Calculated properties

crystal, space group, system, functional, remark, energy of substitution [eV]
KB3H8, P21/m, "C substituting for B (4-fold site), 1 in 12", rMS-RPBEl, doubtful: it includes the strain energy of another functional's geometry, 1.0
SiS2, P21/c, "In substituting for Si, 1 in 12", rVV10, -, 1.9
Cd5MgTe6, "P2, No. 3", "Bi substituting for Cd (site 3 of 3), site fraction 1/10", HSE06 hybrid DFT, doubtful: it includes the strain energy of another functional's geometry, 2.6
MgS4SeZn4, "Imm2, No. 44", "Li substituting for Mg, site fraction 1/5", SevenNet-l3i5 (machine-learned potential), -, 0.9
copper(II) tantalate, "Immm, No. 71", "Ag substituting for Cu (site 2 of 2), site fraction 1/4", HSE06 hybrid DFT, doubtful: it includes the strain energy of another functional's geometry, 1.9
BaCo2P4, "I4/mmm, No. 139", "Cu substituting for Co, site fraction 1/8", DFT (PBEsol), -, 0.8
BeLa3LuS7, "P63, No. 173", "P substituting for S (site 1 of 3), site fraction 1/14", SOGGA, -, 3.2
Ca2Ga2Sr, "I4/mmm, No. 139", "Ta substituting for Sr, site fraction 1/5", SOGGA, doubtful: it includes the strain energy of another functional's geometry, 3.4
Cu2GeTe4Zn, "I-4, No. 82", "Cr substituting for Cu (site 2 of 2), site fraction 1/8", r2SCAN+rVV10, doubtful: it includes the strain energy of another functional's geometry, 0.4
Ga7AlP7As, Cm, "N substituting for P (site 1 of 7), 1 in 14", r2SCAN meta-GGA, -, 1.2
Hg3Zn2Te5, Cm, "Bi substituting for Te (site 4 of 5), 1 in 15", HSE06 hybrid DFT, -, 1.9
O6PtSr3Zn, "R-3c, No. 167", "Cd substituting for Zn, site fraction 1/4", DFT (PBEsol), -, 0.6
AgPd2Y4, "R-3m, No. 166", "Co substituting for Pd, site fraction 1/8", DFT (PBEsol), -, 1.3
CdS4Yb2, "I41/amd, No. 141", "Bi substituting for Cd, site fraction 1/4", DFT-LDA, doubtful: it includes the strain energy of another functional's geometry, 2.0
InMg14Sn, "P4/mmm, No. 123", "Ag substituting for Mg (site 2 of 5), site fraction 1/28", DFT (PBEsol), -, -0.4
Pd12Au3Bi, P4/mmm, "Li substituting for Pd (site 3 of 5), 1 in 24", SCAN+rVV10, doubtful: it includes the strain energy of another functional's geometry, -1.2
GaIn2N5Sc2, "Immm, No. 71", "Cd substituting for Sc, site fraction 1/6", DFT-LDA, doubtful: it includes the strain energy of another functional's geometry, 6.4
yttrium hexaboride, "Pm-3m, No. 221", "Te substituting for B, site fraction 1/24", r2SCAN meta-GGA, -, 7.1
GdInIr, "P31m, No. 157", "Ni substituting for Ir (next to 6 Gd and 3 In), site fraction 1/9", r2SCAN meta-GGA, -, 0.9
Ba5Ga5Sn, "P-6m2, No. 187", "Al substituting for Sn, site fraction 1/4", optPBE-vdW, -, 1.6
trirutile O6Ta2V, -, "Mn substituting for vanadium, site fraction 1/4", r2SCAN+rVV10, not the ground state, 0.7
B2NiTi2, "P4/mbm, No. 127", "Pd substituting for Ni, site fraction 1/8", optB88-vdW, doubtful: it includes the strain energy of another functional's geometry, 0.2
Ba2O6ReZn, "Fm-3m, No. 225", "Pb substituting for Ba, site fraction 1/8", r2SCAN+rVV10, -, 4.7
δ-Al3Ni2, -, "Bi substituting for Al (6-fold site), site fraction 1/18", PET-OMat-S (machine-learned potential), -, 2.6
Ga3AlN3P, Pm, "As substituting for N (site 1 of 3), 1 in 12", r2SCAN meta-GGA, -, 2.2
antimony(III) sulfide, "P-1, No. 2", "Pb substituting for Sb (site 3 of 4), site fraction 1/16", rVV10, "doubtful: the cells may differ in a second way, such as a distortion that only some of them made, so their differences needn't come from the stated change", 0.5
Al2GaIn3N6, "R3, No. 146", "B substituting for Ga, site fraction 1/4", HSE06 hybrid DFT, -, 1.8
kesterite copper zinc tin sulfide, -, "Si substituting for S, site fraction 1/16", DFT-LDA, doubtful: it includes the strain energy of another functional's geometry, 2.7
anti-ThCr2Si2-type BiLa2O2, -, "Hf substituting for Bi, site fraction 1/5", DFT (PBEsol), -, 3.6
CaCsF2H, "P4/mmm, No. 123", "Bi substituting for Ca, site fraction 1/6", r2SCAN meta-GGA, -, 6.5
InSiTe3, "P-31m, No. 162", "Al substituting for Te, site fraction 1/18", rVV10, doubtful, 1.3
zirconium triselenide, "P21/m, No. 11", "B substituting for Se (site 3 of 3), site fraction 1/24", HSE06+D3(BJ), -, 4.5